Within scalar-relativistic r2SCAN, the isolated neutral Lu–Pb diatomic system (lowest electronic state found, classical scattering by the repulsive part of the potential, Lu striking Pb at rest, by laboratory energy) (remark: not checked against measurements) is found to have a nuclear stopping power per unit atomic number density at 184 eV of 540 eV Å², a nuclear stopping power per unit atomic number density at 553 eV of 1050 eV Å², a nuclear stopping power per unit atomic number density at 1844 eV of 2050 eV Å² and a nuclear stopping power per unit atomic number density at 5533 eV of 3610 eV Å².